We ran PBEsol + Kubo-Greenwood on a-Ta54C36N10 (melt-quenched, atoms at rest) (remark: the same calculation in r2SCAN missed its lab check on glasses; some light atoms bonded to each other; one sample is partly crystalline; a learned potential made the glass) and found that its ρ0 is 203 uOhm cm.
When randomly distributed substitutional Al on Ta sites in tantalum mononitride (TaN) in Fm-3m (12.0 per 100 lattice sites, or 24% of the Ta sites, atoms at rest, averaged over directions) is calculated with r²SCAN + Kubo-Greenwood on PBEsol geometries (remark: not checked against measurements; the perfect host distorts too; part may come from the host's own distortion), the residual electrical resistivity is 139 uOhm cm and the specific residual resistivity of the defects ρ0/c is 12 μΩ cm per % of sites.
When randomly distributed substitutional Al on Zr sites in zirconium mononitride (ZrN) in Fm-3m (5.8 per 100 lattice sites, or 12% of the Zr sites, atoms at rest, averaged over directions) is calculated with LDA + Kubo-Greenwood on PBEsol geometries (remark: not checked against measurements), the residual electrical resistivity is 26.6 uOhm cm and the specific residual resistivity of the defects ρ0/c is 4.6 μΩ cm per % of sites.
When antisite disorder in TiAl in P4/mmm (long-range order parameter 0.90, where 1 is ordered and 0 random, atoms at rest, averaged over directions) is calculated with LDA + Kubo-Greenwood on PBEsol geometries (remark: not checked against measurements), the residual electrical resistivity is 78.7 uOhm cm.
We ran r²SCAN + Kubo-Greenwood on PBEsol geometries on randomly placed Si vacancies in ZrSi2 in Cmcm (5.9 per 100 lattice sites, or 9% of the Si sites, atoms at rest, averaged over directions) (remark: not checked against measurements) and found that its residual electrical resistivity is 203 uOhm cm and its specific residual resistivity of the defects ρ0/c is 35 μΩ cm per % of sites.
We ran r²SCAN + Kubo-Greenwood on PBEsol geometries on a random distribution of palladium vacancies in dipalladium silicide (Pd2Si) in P-62m (5.8 per 100 lattice sites, or 9% of the Pd sites, atoms at rest, averaged over directions) (remark: not checked against measurements; the extrapolation to zero broadening is over 20% unsure; part may come from the host's own distortion; a cell changed shape, which a film might not allow) and found that its residual electrical resistivity is 41.5 uOhm cm and its specific residual resistivity of the defects ρ0/c is 7.1 μΩ cm per % of sites.
When a random distribution of nitrogen vacancies in dimolybdenum nitride (Mo2N) in I41/amd (12.0 per 100 lattice sites, or 36% of the N sites, atoms at rest, averaged over directions) is calculated with PBEsol + Kubo-Greenwood (remark: not checked against measurements; the perfect host distorts too; even the perfect host changes shape in PBEsol, so it may not keep this structure; a cell changed shape, which a film might not allow), the residual electrical resistivity is 79.2 uOhm cm and the specific residual resistivity of the defects ρ0/c is 6.6 μΩ cm per % of sites.
When a random distribution of interstitial nitrogen in rhodium aluminide (RhAl) in Pm-3m (6.1 per 100 lattice sites, atoms at rest, averaged over directions) is calculated with PBEsol + Kubo-Greenwood (remark: not checked against measurements; a cell changed shape, which a film might not allow; not fully relaxed), the residual electrical resistivity is 175 uOhm cm and the specific residual resistivity of the defects ρ0/c is 29 μΩ cm per % of sites.
We ran PBEsol + Kubo-Greenwood on a random distribution of aluminum vacancies in Al5Mo in R-3c (6.2 per 100 lattice sites, or 8% of the Al sites, atoms at rest, averaged over directions) (remark: not checked against measurements; many defects may have changed form on relaxing) and found that its residual electrical resistivity is 121 uOhm cm and its specific residual resistivity of the defects ρ0/c is 19 μΩ cm per % of sites.
We ran PBEsol + Kubo-Greenwood on randomly distributed substitutional H on N sites in titanium mononitride (TiN) in Fm-3m (2.9 per 100 lattice sites, or 6% of the N sites, atoms at rest, averaged over directions) (remark: not checked against measurements) and found that its residual electrical resistivity is 39.5 uOhm cm and its specific residual resistivity of the defects ρ0/c is 14 μΩ cm per % of sites.
When randomly distributed substitutional Pt on Si sites in platinum monosilicide (PtSi) in Pnma (6.0 per 100 lattice sites, or 12% of the Si sites, atoms at rest, averaged over directions) is calculated with r²SCAN + Kubo-Greenwood on PBEsol geometries (remark: not checked against measurements; the perfect host distorts too; part may come from the host's own distortion; a cell changed shape, which a film might not allow), the residual electrical resistivity is 114 uOhm cm and the specific residual resistivity of the defects ρ0/c is 19 μΩ cm per % of sites.
We ran r²SCAN + Kubo-Greenwood on PBEsol geometries on a random distribution of interstitial hydrogen in ruthenium metal (Ru) in P63/mmc (6.2 per 100 lattice sites, atoms at rest, averaged over directions) (remark: not checked against measurements) and found that its residual electrical resistivity is 1.9 uOhm cm and its specific residual resistivity of the defects ρ0/c is 0.30 μΩ cm per % of sites.